First-principles data

MnS₂ (space group P3̄m1); HSE06 (remark: doubtful: it includes the strain energy of another functional's geometry); formation energy from the elements: -0.6 eV atom⁻¹; vs experimental value: MnS2 (Pa-3): formation enthalpy -223.9 kJ/mol (298 K)
Mg3Y3AuSi2 (space group P-62m); OFR2 (remark: doubtful: it includes the strain energy of another functional's geometry); formation energy from the elements: -0.7 eV atom⁻¹
In₂Ga₂NAs₃ (space group Cm); PET-OMAD-S (machine-learned potential); formation energy from the elements: -0.2 eV atom⁻¹
CuHf₂As₃ (space group P4̄m2); PBEsol; formation energy from the elements: -0.7 eV atom⁻¹
Ba₂CdO₃ (space group P3̄m1); LDA (remark: doubtful: it includes the strain energy of another functional's geometry); formation energy from the elements: -2.2 eV atom⁻¹
RhNiCu₂ (space group Fm3̄m); r2SCAN; formation energy from the elements: 0.1 eV atom⁻¹
Sb₅AlN₃P₃ (space group P3m1); r2SCAN; formation energy from the elements: 0.3 eV atom⁻¹
LiRh2In (space group Fm-3m); HSE06; formation energy from the elements: -0.5 eV atom⁻¹